With HSE06 on r2SCAN geometries, we obtain for a Ga atom (bonded to 4 O; 2.49 Å from the defect) at interstitial H (charge +1; as a hydroxyl; nearest metals Ga at 2.3 Å, Ga at 2.5 Å, Ga at 2.5 Å, Ga at 2.7 Å and Zn at 2.8 Å) in non-crystalline Ga-Zn oxide of metal composition Ga:Zn = 2:1 (remark: such values missed their lab check; a learned potential made the glass; includes a lasting rearrangement of the glass) a nuclear quadrupole coupling constant C_Q of ⁷¹Ga of 6.8 MHz. Calculations on a Ga atom (bonded to 4 O; 3.56 Å from the defect) at interstitial H (charge -1; as H on metal; nearest metals Ga at 1.5 Å, In at 2.7 Å, Ga at 2.8 Å, Ga at 3.5 Å and Ga at 3.6 Å) in non-crystalline In-Ga oxide of metal composition In:Ga = 1:2 with LAK on r2SCAN geometries (remark: such values missed their lab check; a learned potential made the glass; usually not the lowest form at this charge; includes a lasting rearrangement of the glass) yield a nuclear quadrupole coupling constant C_Q of ⁷¹Ga of 18.6 MHz. With LAK on r2SCAN geometries, we obtain for a Ga atom (with a share of the trapped electrons; neighbours O at 1.88, 1.89 and 2.01 Å; nearest metal Ga at 2.43 Å; 1.48 Å from the defect) at an O vacancy (charge 0; the missing O was bonded to 3 Ga; nearest metals Ga at 1.5 Å, Ga at 1.6 Å, Ga at 2.6 Å, Ga at 3.5 Å and Zn at 3.5 Å) in amorphous In-Ga-Zn oxide (In:Ga:Zn = 1:4:1) (remark: such values missed their lab check; a learned potential made the glass; the sign means little, as η is near 1) a nuclear quadrupole coupling constant C_Q of ⁷¹Ga of -29.3 MHz and an asymmetry parameter η of the electric field gradient tensor of 0.99. Calculations on a Ga atom (bonded to 4 O; 3.96 Å from the defect) at an O vacancy (charge 0; the missing O was bonded to 2 In and 1 Zn; nearest metals In at 1.7 Å, In at 1.9 Å, Zn at 2.0 Å, Zn at 2.9 Å and Ga at 3.6 Å) in amorphous In-Ga-Zn oxide (In:Ga:Zn = 2:1:2) with HSE06 on r2SCAN geometries (remark: such values missed their lab check; a learned potential made the glass) yield a nuclear quadrupole coupling constant C_Q of ⁷¹Ga of -17.1 MHz. Calculations on a Ga atom (bonded to 4 O; 2.46 Å from the defect) at interstitial H (charge +1; as a hydroxyl; nearest metals Ga at 2.5 Å, Ga at 2.5 Å, Ga at 2.8 Å, Zn at 3.1 Å and Zn at 3.3 Å) in non-crystalline Ga-Zn oxide of metal composition Ga:Zn = 5:1 with r²SCAN (remark: such values missed their lab check; a learned potential made the glass) yield a nuclear quadrupole coupling constant C_Q of ⁷¹Ga of 19.6 MHz and an asymmetry parameter η of the electric field gradient tensor of 0.43. Calculations on a Ga atom (with a share of the trapped electrons; neighbours O at 1.85, 1.87 and 1.89 Å; nearest metal In at 2.79 Å; 1.69 Å from the defect) at an O vacancy (charge 0; the missing O was bonded to 2 In and 1 Ga; nearest metals In at 1.6 Å, Ga at 1.7 Å, In at 2.6 Å, In at 3.3 Å and In at 3.6 Å) in non-crystalline In-Ga oxide of metal composition In:Ga = 2:1 with HSE06 on r2SCAN geometries (remark: such values missed their lab check; a learned potential made the glass; the sign means little, as η is near 1) yield a nuclear quadrupole coupling constant C_Q of ⁷¹Ga of 10.6 MHz and an asymmetry parameter η of the electric field gradient tensor of 0.79. Calculations on a Ga atom (bonded to 4 O; 2.39 Å from the defect) at interstitial H (charge -1; as a hydroxyl; nearest metals Ga at 2.4 Å, Ga at 2.4 Å, Ga at 2.6 Å, Ga at 2.6 Å and Ga at 2.6 Å) in Ga2O3 with an amorphous structure with LAK on r2SCAN geometries (remark: such values missed their lab check; a learned potential made the glass; metals trap two of the electrons; includes a lasting rearrangement of the glass) yield a nuclear quadrupole coupling constant C_Q of ⁷¹Ga of -23.7 MHz. Calculations on a Ga atom (bonded to 4 O at 1.79 to 1.88 Å) in amorphous In-Ga oxide (In:Ga = 1:5) (defect-free, quenched sample 3) with r²SCAN (remark: such values missed their lab check; a learned potential made the glass) yield a nuclear quadrupole coupling constant C_Q of ⁷¹Ga of -13.2 MHz and an asymmetry parameter η of the electric field gradient tensor of 0.59. With r²SCAN, we obtain for a Ga atom (bonded to 4 O; 3.95 Å from the defect) at interstitial H (charge -1; as H on metal; nearest metals Zn at 1.6 Å, Ga at 1.7 Å, Ga at 3.2 Å, Ga at 3.5 Å and Zn at 3.6 Å) in amorphous mixed oxide of indium, gallium and zinc in the atomic proportions 2:3:1 (remark: such values missed their lab check; a learned potential made the glass; usually not the lowest form at this charge) a nuclear quadrupole coupling constant C_Q of ⁷¹Ga of 17.7 MHz and an asymmetry parameter η of the electric field gradient tensor of 0.81. Calculations on a Ga atom (with a share of the trapped electrons; neighbours O at 1.89, 1.94 and 1.95 Å; nearest metal In at 2.81 Å; 1.81 Å from the defect) at an O vacancy with one H 3.9 Å away (charge -1; as H on metal; the missing O was bonded to 1 In, 2 Ga and 1 Zn; the metals nearest to the vacant site are Ga at 1.8 Å, In at 2.0 Å, In at 2.2 Å, Zn at 2.5 Å and In at 3.2 Å) in amorphous mixed oxide of indium, gallium and zinc in the atomic proportions 1:2:1 with r²SCAN (remark: such values missed their lab check; a learned potential made the glass; the structure isn't a minimum in HSE06; metals trap two of the electrons, and in HSE06 such forms are almost never as stable as charge +1) yield a nuclear quadrupole coupling constant C_Q of ⁷¹Ga of -18.1 MHz and an asymmetry parameter η of the electric field gradient tensor of 0.57. Calculations on a Ga atom (bonded to 4 O at 1.82 to 1.91 Å) in amorphous mixed oxide of indium, gallium and zinc in the atomic proportions 5:1:6 (defect-free, melt-quenched sample 7) with HSE06 on r2SCAN geometries (remark: such values missed their lab check; a learned potential made the glass) yield a nuclear quadrupole coupling constant C_Q of ⁷¹Ga of -17.0 MHz. Calculations on a Ga atom (bonded to 4 O at 1.79 to 1.89 Å) in amorphous In-Ga oxide (In:Ga = 1:1) (defect-free, quenched sample 8) with r²SCAN (remark: such values missed their lab check; a learned potential made the glass) yield a nuclear quadrupole coupling constant C_Q of ⁷¹Ga of -17.7 MHz and an asymmetry parameter η of the electric field gradient tensor of 0.82. Calculations on a Ga atom (bonded to 4 O; to 5 O without the defect; 2.26 Å from the defect) at an O vacancy holding one H (charge +1; as H on metal; the missing O was bonded to 1 Ga and 3 Zn; nearest metals Zn at 1.6 Å, Ga at 2.3 Å, Zn at 2.5 Å, Ga at 3.0 Å and Zn at 3.2 Å) in amorphous In-Ga-Zn oxide (In:Ga:Zn = 1:3:6) with r²SCAN (remark: such values missed their lab check; a learned potential made the glass) yield a nuclear quadrupole coupling constant C_Q of ⁷¹Ga of 18.7 MHz and an asymmetry parameter η of the electric field gradient tensor of 0.54. With r²SCAN, we obtain for a Ga atom (bonded to 4 O; 3.11 Å from the defect) at interstitial H (charge -1; as H on metal; nearest metals Zn at 1.6 Å, Zn at 1.8 Å, Ga at 3.1 Å, Ga at 3.2 Å and Zn at 3.3 Å) in amorphous Ga-Zn oxide (Ga:Zn = 1:1) (remark: such values missed their lab check; a learned potential made the glass; usually not the lowest form at this charge) a nuclear quadrupole coupling constant C_Q of ⁷¹Ga of 13.7 MHz and an asymmetry parameter η of the electric field gradient tensor of 0.26. Calculations on a Ga atom (bonded to 4 O at 1.82 to 1.87 Å) in amorphous mixed oxide of indium, gallium and zinc in the atomic proportions 2:1:3 (defect-free, melt-quenched sample 5) with HSE06 on r2SCAN geometries (remark: such values missed their lab check; a learned potential made the glass) yield a nuclear quadrupole coupling constant C_Q of ⁷¹Ga of -17.5 MHz. Calculations on a Ga atom (bonded to 4 O; 3.77 Å from the defect) at an O vacancy holding one H (charge +1; as H on metal; the missing O was bonded to 2 In and 1 Ga; nearest metals Ga at 1.8 Å, In at 2.2 Å, In at 2.3 Å, In at 3.6 Å and Ga at 3.7 Å) in amorphous In-Ga-Zn oxide (In:Ga:Zn = 3:2:1) with r²SCAN (remark: such values missed their lab check; a learned potential made the glass) yield a nuclear quadrupole coupling constant C_Q of ⁷¹Ga of 6.2 MHz and an asymmetry parameter η of the electric field gradient tensor of 0.77. Calculations on a Ga atom (bonded to 4 O; 3.75 Å from the defect) (the higher in coupling of 2 such) at an O vacancy holding one H (charge -1; as H on metal; the missing O was bonded to 2 In and 1 Ga; nearest metals In at 2.0 Å, In at 2.1 Å, Ga at 2.1 Å, Zn at 2.7 Å and Zn at 3.2 Å) in amorphous mixed oxide of indium, gallium and zinc in the atomic proportions 2:1:1 with HSE06 on r2SCAN geometries (remark: such values missed their lab check; a learned potential made the glass; it may ionize in a larger cell; metals trap two of the electrons, and in HSE06 such forms are almost never as stable as charge +1) yield a nuclear quadrupole coupling constant C_Q of ⁷¹Ga of 23.4 MHz.